First-principles data

Sn–O bond cleavage in Sn(OH)3-OSn(OH)3 (a cluster model of SnO2) by HCl in aqueous solution, via initial addition of the incoming ligand to the metal, 1 M etchant as a preformed complex, 3 added explicit waters; r²SCAN-D4/SMD//B3LYP-D4 (remark: this method missed its lab check; includes the metal's uptake of water; the metal may hold too few waters; forms with a further bridge, which can be much lower, were left out); Gibbs energy of the reactant complex relative to the separated reactants (25 °C) -100.3 kJ/mol; Gibbs energy of the first transition state relative to the separated reactants (Sn-Cl forms and H transfer, 25 °C) -77.7 kJ/mol; Gibbs energy of the intermediate relative to the separated reactants (with the bond whole and a new group other than water on the metal, 25 °C) -137.4 kJ/mol; Gibbs energy of the second transition state relative to the separated reactants (Sn-O breaks, 25 °C) -91.0 kJ/mol; Gibbs energy of the product complex relative to the separated reactants (25 °C) -107.2 kJ/mol
homogeneous gas reaction in which Ru(C6H6) oxidatively adds HI to afford RuH(C6H6)I; ωB97X-D3(BJ); Hirshfeld charge on the Ru in the product 0.27 e
pristine amorphous Al2O3, methoxo(methyl)bis(methylcyclopentadienyl)hafnium adsorbed, 1.11 nm² surface unit cell; transition-state theory on ωB97M-V//r²SCAN+rVV10 (remark: not checked against measurements; one patch of a glass that a learned potential made; the adsorbed molecule has a nearly broken bond); Arrhenius activation energy of molecular desorption (250 °C) 2.86 eV; log10 of the rate constant of molecular desorption in s⁻¹ (150 °C) -13.3; log10 of the rate constant of molecular desorption in s⁻¹ (250 °C) -6.8; log10 of the rate constant of molecular desorption in s⁻¹ (350 °C) -2.3; log10 of the rate constant of molecular desorption in s⁻¹ (450 °C) 0.8
the gas-phase reaction Sb(NMe2)3 → Sb(NMe2)2 + NMe2; PBE0-D3(BJ); Sb-N distance to the leaving ligand in the reactant 2.039 Å; total Wiberg-Mayer bond order to the leaving ligand 0.80; relaxed force constant of the bond that breaks 249 N/m; Bader charge on the leaving ligand in the reactant -0.53 e; electronic dissociation energy to unrelaxed fragments 254 kJ/mol
a bilayer of WSSe (Se-W-S from the bottom) on WSe2 in AbA BaB stacking, sites lettered from the bottom, anions in capitals, strained to a common lattice; optB86b-vdW (remark: not checked against measurements); valence band maximum relative to the vacuum above -5.835 eV; conduction band minimum relative to the vacuum above -4.520 eV
a-In–Ga–Zn–O with cation ratio In:Ga:Zn = 5:1:6, In atom (neighbours O at 2.10, 2.13, 2.15 and 2.17 Å; nearest metal Zn at 3.01 Å; 2.05 Å from the defect) with the most spin in its sphere at an O vacancy (charge +1; the missing O was bonded to 1 In and 3 Zn; nearest metals Zn at 1.8 Å, In at 2.0 Å, Zn at 2.5 Å, Zn at 2.8 Å and Zn at 3.7 Å); HSE06 on r²SCAN geometries (remark: not checked against measurements; a learned potential made the glass; it may ionize in a larger cell; this method's Ga and In couplings were 30 to 70% too small in two measured radicals; the isotropic part lacks core polarization; this form is never the stable one in HSE06); isotropic ¹¹⁵In hyperfine coupling 2934 MHz; principal ¹¹⁵In hyperfine value (smallest in size) 2851 MHz; principal ¹¹⁵In hyperfine value (middle in size) 2858 MHz; principal ¹¹⁵In hyperfine value (largest in size) 3092 MHz
otherwise clean Si0.5Ge0.5(001)-2×1, strained to the lattice of Si (−2.0%), reaction Cl* + H* → HCl(g) (recombinative desorption) at neighbouring atoms of two dimers in one row (Si-Cl and Si-H), 2.36 nm² cell; rev-vdW-DF2//r²SCAN+rVV10 (remark: r2SCAN+rVV10 missed its lab check on barriers; one random arrangement of the alloy; the saddle may be that of another motion); activation barrier 2.10 eV; reverse barrier (from the adsorbed products) 0.09 eV; overall barrier (largest rise from any state to a later one, desorption included) 2.38 eV
Rh in Fm-3m, free-standing 0.66 nm thick (111) film, 3 layers of atoms, upper face decorated with ordered nitrogen adatoms (8 nm⁻²), J ∥ [10-1], T = 300 K; RPBE on rescaled r²SCAN geometries (remark: not checked against measurements; functionals differ widely on its moments); ballistic conductance per width 11.5 G₀/nm; ballistic conductance per cross-sectional area 1.34 ×10¹⁵ S/m²; ratio to the bulk's ballistic conductance per area 0.591; ratio to the bulk's conductivity (at the same constant relaxation time) 0.321; ratio to the clean film's ballistic conductance (along the same crystal direction) 0.658
amorphous HfO2 with 6.7 OH per nm², reaction O-H* + HfCp(NMe2)3 → O-Hf(C5H5)(NMe2)2* + HNMe2 (HfCp(NMe2)3 = (cyclopentadienyl)tris(dimethylamido)hafnium) at a full inhibitor layer of pyrrole (bound by pyrrole + OH* → C4H4N* + H2O; 3.3 per nm²), 1.19 nm² cell; ωB97M-V//r²SCAN+rVV10 (remark: not checked against measurements; one patch of a glass that a learned potential made); transition-state energy (relative to the separated reactants) 0.78 eV; activation barrier (from the adsorbed state) 1.96 eV; shift of the transition-state energy by the inhibitor (inhibited less uninhibited surface, each at its best site) 2.59 eV
amorphous In-Ga-Zn oxide (In:Ga:Zn = 2:1:1), Zn atom (bonded to 6 O at 2.01 to 2.22 Å), defect-free, quenched sample 2; LAK on r²SCAN geometries (remark: such values missed their lab check; a learned potential made the glass); quadrupole coupling C_Q of ⁶⁷Zn 15.2 MHz
Al1 Ru1 in Pm-3m, randomly placed Ru vacancies, defect-to-lattice-site ratio 11.8:100, corresponding to 24% of the ruthenium positions; r²SCAN on PBEsol geometries; rough share of the projected density of states at the Fermi level (on Ru) 98 %; rough share of the projected density of states at the Fermi level (on Al) 2 %
the gas-phase dissociative electron attachment e⁻ + MoCp(allyl)(CO)2 → MoCp(CO)2⁻ + allyl; B2GP-PLYP-D3(BJ)//ωB97X-D3(BJ) (remark: not checked against measurements); thermochemical threshold energy at 0 K 1.83 eV
gas-phase dissociation Hf(NMe2)(OH) → Hf(NMe2) + OH; ωB97M-V//ωB97X-D3(BJ) (remark: not checked against measurements); bond dissociation energy at 0 K 5.61 eV
otherwise unpassivated GaN(10-10) surface, reaction CH3* + H* → CH4(g) (recombinative desorption) at two bonded surface atoms (Al-CH3 and N-H), surface cell area 1.32 nm²; transition-state theory on HSE06-D3(BJ)//r²SCAN+rVV10 (remark: r2SCAN+rVV10 missed its lab check on barriers); log10 of the rate constant of crossing the barrier in s⁻¹ (700 °C) 3.3; log10 of the rate constant of crossing the barrier in s⁻¹ (900 °C) 5.0; log10 of the rate constant of crossing the barrier in s⁻¹ (1100 °C) 6.2
a free-standing (001) film of 6 cation layers cut from antipolar orthorhombic (Pbca) Hf0.5Zr0.5O2, indexed on a 10.0 × 5.2 × 5.1 Å cell, Hf and Zr in alternate planes, in-plane lattice relaxed, with areas as cut, bare; r²SCAN+rVV10 (remark: this method missed its lab check); change from the bulk in the spacing between cation layers 1 and 2 (counted from the surface, mean of both faces) -1.3 %; change from the bulk in the spacing between cation layers 2 and 3 (counted from the surface, mean of both faces) 0.3 %; change from the bulk in the spacing between cation layers 3 and 4 (counted from the surface, mean of both faces) 0.1 %
polar orthorhombic (Pca21) HfO2 with Al on 6.25% of the cation sites, Si on 3.12% of the cation sites and compensating vacancies on 1.56% of the O sites, stress-free, one quasi-random Hf29Al2SiO63 cell; HSE06 (remark: not checked against measurements; the polar phase is strongly distorted); theoretical band gap (counting any defect levels) 5.52 eV
polar orthorhombic (Pca21) ZrO2 with Mg on 6.25% of the cation sites and compensating vacancies on 3.12% of the O sites, single-domain (111) epitaxial film at 0% in-plane biaxial strain, single Zr30Mg2O62 SQS, 1 ∥ long axis, 3 ∥ polarization defined relative to the fluorite phase; r2SCAN (remark: not checked against measurements); elastic constant C11 315 GPa; elastic constant C22 375 GPa; elastic constant C33 382 GPa; elastic constant C23 130 GPa; elastic constant C13 93 GPa; elastic constant C12 133 GPa
wurtzite AlN, gallium on the aluminum site, neutral defects, 1 × 10²⁰ cm⁻³, directionally averaged; HSE06 (partly with r²SCAN force constants) + T-matrix and Boltzmann transport (remark: the same calculation in r2SCAN missed its lab check); lattice thermal conductivity at 200 K 285 W/(m K); lattice thermal conductivity at 400 K 138 W/(m K); lattice thermal conductivity at 600 K 93.6 W/(m K)
splitting of CH3OH* into co-products CH3* and OH* on the (0001) face of cobalt; r²SCAN+rVV10//rev-vdW-DF2 (remark: not checked against measurements); reaction energy (each species adsorbed separately) -1.31 eV
methylated amorphous SiO2 with 2.8 Si-CH3/nm² and 1.4 OH/nm² (model of SiOCH), reaction [C2H3O2]* + Hf(NMe2)4 → NMe2* + [C2H3O2]Hf(NMe2)3 (Hf(NMe2)4 = tetrakis(dimethylamido)hafnium) at a full inhibitor layer of acetic acid (bound by AcOH + OH* → C2H3O2* + H2O; 0.7 per nm²), 1.45 nm² surface unit cell; rev-vdW-DF2//r²SCAN+rVV10 (remark: not checked against measurements; one patch of a glass that a learned potential made; the slab may have a lower form); reaction energy (from the separated reactants to the separated products) -0.80 eV
Ir(CH2CHCHCH2)_ads on iridium (111); r²SCAN+rVV10//rev-vdW-DF2 (remark: the same calculation in rev-vdW-DF2 missed its lab check); formation energy (against Ir(s), CH4(g) and H2(g)) 4.04 eV
Al8Mo3 in C2/m, Al vacancy, site of multiplicity 4 and symmetry m, lowest such form found, cell with β = 101°; r2SCAN; relaxation volume (99-site supercell) -6.3 Å³
the gas-phase dissociative ionization e⁻ + Si(allyl)Me3 → SiMe3⁺ + allyl + 2 e⁻; r²SCAN-D4//ωB97X-D3(BJ) (remark: not checked against measurements); thermochemical threshold energy at 0 K 9.18 eV
surface decomposition of TiI4* to TiI3* + I* on the Al termination of Al3Ti(110); RPBE//rev-vdW-DF2; activation barrier from the adsorbed reactant 0.05 eV; energy of the transition state relative to the gas-phase reactant -1.00 eV
reaction Ru(PhEt)(chd)* → Ru(cyclo[CH2CHCHCHCHCH])(PhEt)* + H* on Ru(0001) precovered with 5.0 O per nm², 1.59 nm² cell, PhEt: ethylbenzene, chd: 1,3-cyclohexadiene; harmonic transition-state theory on rev-vdW-DF2 (remark: this method missed its lab check on clean surfaces' barriers; any barrier to entering the layer is left out; may be too fast, as any rise to the separated fragments isn't counted); log10 of the reaction probability per collision from the gas (300 °C, if the layer doesn't block it) -1.1
bare C54-TiSi2(001), C atom (bonded to H and 2 O, and to Si of the surface) of intact adsorbed HCOOH, coverage 0.64 per nm²; RPBE ΔSCF on r²SCAN+rVV10 geometries (remark: not checked against measurements; the thin slab distorts; the surface is metastable, as it has a lower form); core-level C 1s binding-energy shift (relative to C bonded to H and 2 O in gaseous HCOOH, after adding the adsorbate-free surface's work function) -4.72 eV
gas-phase insertion MoH2Cp2 + SiF2 → MoH(SiHF2)Cp2; PBE0-D3(BJ)//ωB97X-D3(BJ) (remark: the same calculation in ωB97M-V missed its lab check on activation energies; part of the path wasn't followed, so the barrier may be higher); transition-state enthalpy at 298 K (relative to the separated reactants, singlet path) 4.6 kJ/mol
1,3-dimethylimidazol-2-ylidene adsorbed on W(110), with half a layer of O in threefold hollows (2×1), not dissociated, surface concentration 0.88E14 cm-2; rev-vdW-DF2 (remark: not checked against measurements); adsorption energy (negative if bound) -1.75 eV
GaN (P63mc) at a doping level of 2.7×10²¹ cm⁻³ (6.25% substitution of Ga by Si), periodic neutral impurities, r2SCAN lattice of the undoped host, spin-orbit coupling neglected; TASK on r²SCAN geometries (remark: not checked against measurements); shift on doping of the lowest level into which the valence band edge splits -0.763 eV; spectral weight of the lowest level into which the valence band edge splits 7 %; shift on doping of the second-lowest level into which the valence band edge splits -0.079 eV; spectral weight of the second-lowest level into which the valence band edge splits 83 %
gas-phase dissociative ionization e⁻ + ZnMe(OiPr) → Zn(OiPr) + CH3⁺ + 2 e⁻; PBE0-D3(BJ)//ωB97X-D3(BJ) (remark: not checked against measurements); thermochemical threshold energy at 0 K 13.10 eV
SiBr_ads + H_ads -> HBr_ads + Si_ads on t-MoSi2(112) (Si-terminated); harmonic transition-state theory on optB88-vdW//rev-vdW-DF2 (remark: the same calculation in rev-vdW-DF2 missed its lab check on barriers); log10 of the backward rate constant in s⁻¹ (300 °C, per site at unit coverages) 11.4
Cu2O(100) with 5.6 bridging OH per nm² (a model of copper's native oxide), reaction Ru(EtCp)2 → C14H17Ru* + H* (by C-H scission; Ru(EtCp)2 = bis(ethylcyclopentadienyl)ruthenium) at a full inhibitor layer of acetic acid (bound by AcOH + OH* → C2H3O2* + H2O; 5.6 per nm²), 1.43 nm² cell; rev-vdW-DF2//r²SCAN+rVV10 (remark: not checked against measurements; other bonds change too); reaction energy (from the separated reactants to the adsorbed products) 1.78 eV